Simulation summary

bare amorphous Al2O3, etch step COF2(g) → COF (on 1 Al and 1 O) + F (on 1 Al), with the surface's O-Al parted (COF2 breaking its C-F bond), 1.11 nm² cell
functional: r2SCAN+rVV10
remark: one patch of a glass that a learned potential made; the saddle covers only a later part of the step
scissile F–C bond length in the transition structure: 1.79 Å